Calculated properties

At the r2SCAN+D3(BJ) level, TiZr2S5Se (Cm, monoclinic) shows a threshold energy for strong absorption (10 per micrometer) of 1.446 eV, a reflectivity R(λ = 589 nm) of 40.03 %, a 589 nm refractive index of 3.637, an extinction coefficient at 589 nm of 1.660, a 193 nm refractive index of 1.964 and an extinction coefficient at 193 nm of 1.907.
According to PET-MAD-S 1.6 (machine-learned potential), BaAgF6 (R-3m) has an enthalpy of formation of -2.25 eV/atom.